First-principles data

AlN (space group No. 186), aluminum recoil atom, wurtzite structure, bonded to 4 N, 192-atom cell at 0 K, kicked along [-0.7 1 -0.3 0.12], 50° from pointing at a bonded neighbour, on a line that passes 0.8 Å from the Al atom 3.0 Å ahead / r2SCAN molecular dynamics (remark: not checked against measurements) / excess energy of the relaxed damaged cell over the undamaged cell following a recoil of 39.1 eV: 11.65 eV / excess energy of the relaxed damaged cell over the undamaged cell following a recoil of 42.8 eV: 11.66 eV
SiC (space group No. 216), carbon recoil atom, single 18.8 eV recoil event in a 184-atom cell at 0 K, 4-fold Si coordination, launched ~3° from [100] and 52° from the vector to a bonded neighbour, initial line of flight passing 0.2 Å from the C atom 4.3 Å ahead / RPBE on r2SCAN geometries (remark: not checked against measurements) / excess energy of the relaxed damaged cell over the undamaged cell: 10.77 eV
Al₂O₃, aluminum recoil atom, corundum lattice, primary knock-on atom with 6 bonds to O, 190-atom simulation cell at 0 K, initial velocity along [1 -0.81 -0.19 -0.49], 39° off the direction of a bond partner, impact parameter 0.7 Å for the Al atom 3.1 Å ahead, one run at a recoil energy of 56.3 eV / DFT-r2SCAN (remark: not checked against measurements) / excess energy of the relaxed damaged cell over the undamaged cell: 7.36 eV
Si₃N₄, silicon recoil atom, one simulation in a β-Si₃N₄-type supercell of 182 atoms at 0 K, 39.1 eV transferred to an atom bound to 4 N atoms, driving it away from one of them roughly 3° off that bond's line, 68° off the direction of a bonded atom and 87° off the c direction, along a line passing 1.4 Å from the N atom 4.8 Å further on / PBEsol on r2SCAN geometries (remark: not checked against measurements) / excess energy of the relaxed damaged cell over the undamaged cell: 16.49 eV